DFT results

a-InZnO (In:Zn = 2:1), In atom (with a share of the trapped electrons; neighbours O at 2.08, 2.15, 2.19 and 2.35 Å; nearest metal In at 2.93 Å; 2.26 Å from the defect) at interstitial H (charge -1; as a hydroxyl; nearest metals Zn at 2.2 Å, In at 2.3 Å, In at 2.4 Å, In at 2.6 Å and Zn at 2.7 Å); LAK on r2SCAN geometries (remark: such values missed their lab check, which had only other elements; a learned potential made the glass; it may ionize in a larger cell; metals trap two of the electrons, and in HSE06 such forms are almost never as stable as charge +1; includes a lasting rearrangement of the glass); quadrupole coupling C_Q of ¹¹⁵In: -303 MHz; field-gradient asymmetry η: 0.68
amorphous In-Zn oxide (In:Zn = 5:1), In atom (neighbours O at 2.07, 2.13, 2.18 and 2.19 Å; H at 1.86 Å; nearest metal In at 3.18 Å; 1.86 Å from the defect) at an O vacancy holding two H (charge +2; as one H on metal and a hydroxyl; the missing O was bonded to 3 In; nearest metals In at 2.0 Å, In at 2.1 Å, In at 2.3 Å, Zn at 3.4 Å and In at 3.6 Å); LAK on r2SCAN geometries (remark: such values missed their lab check, which had only other elements; a learned potential made the glass); quadrupole coupling C_Q of ¹¹⁵In: 129 MHz; field-gradient asymmetry η: 0.50
a-InGaO (In:Ga = 1:1), In atom (bonded to 6 O at 2.03 to 2.60 Å), no defects, quench #5; HSE06 on r2SCAN geometries (remark: such values missed their lab check, which had only other elements; a learned potential made the glass); quadrupole coupling C_Q of ¹¹⁵In: 288 MHz
amorphous mixed oxide of indium, gallium and zinc in the atomic proportions 3:2:1, In atom (bonded to 6 O at 2.06 to 2.40 Å), no defects, quench #3; HSE06 on r2SCAN geometries (remark: such values missed their lab check, which had only other elements; a learned potential made the glass); quadrupole coupling C_Q of ¹¹⁵In: -214 MHz
amorphous In-Ga-Zn oxide (In:Ga:Zn = 3:1:1), In atom (neighbours O at 2.06, 2.13, 2.13, 2.14 and 2.23 Å; nearest metal In at 3.14 Å; 2.22 Å from the defect) at an O vacancy (charge +2; the missing O was bonded to 2 In and 1 Ga; nearest metals Ga at 2.1 Å, In at 2.2 Å, In at 2.3 Å, In at 3.1 Å and Zn at 3.4 Å); LAK on r2SCAN geometries (remark: such values missed their lab check, which had only other elements; a learned potential made the glass); quadrupole coupling C_Q of ¹¹⁵In: 291 MHz; field-gradient asymmetry η: 0.74
amorphous mixed oxide of indium, gallium and zinc in the atomic proportions 10:1:1, In atom (neighbours O at 2.08, 2.14, 2.24 and 2.28 Å; H at 1.87 Å; nearest metal In at 3.12 Å; 1.87 Å from the defect) at an O vacancy holding one H (charge +1; as H on metal; the missing O was bonded to 3 In and 1 Zn; nearest metals In at 2.2 Å, In at 2.3 Å, Zn at 2.7 Å, In at 2.7 Å and Zn at 3.6 Å); r²SCAN (remark: such values missed their lab check, which had only other elements; a learned potential made the glass); quadrupole coupling C_Q of ¹¹⁵In: 139 MHz; field-gradient asymmetry η: 0.59
amorphous In-Ga oxide (In:Ga = 2:1), In atom (bonded to 6 O; 3.67 Å from the defect) (the lower in coupling of 2 such) at an O vacancy (charge 0; the missing O was bonded to 2 In and 1 Ga; nearest metals In at 1.6 Å, Ga at 1.7 Å, In at 2.6 Å, In at 3.3 Å and In at 3.6 Å); HSE06 on r2SCAN geometries (remark: such values missed their lab check, which had only other elements; a learned potential made the glass; the sign means little, as η is near 1); quadrupole coupling C_Q of ¹¹⁵In: 222 MHz
a-InZnO (In:Zn = 1:5), In atom (bonded to 5 O; 2.62 Å from the defect) at interstitial H (charge -1; as a hydroxyl; nearest metals Zn at 2.3 Å, Zn at 2.3 Å, Zn at 2.6 Å, In at 2.6 Å and In at 2.6 Å); HSE06 on r2SCAN geometries (remark: such values missed their lab check, which had only other elements; a learned potential made the glass; metals trap two of the electrons, and in HSE06 such forms are almost never as stable as charge +1); quadrupole coupling C_Q of ¹¹⁵In: 315 MHz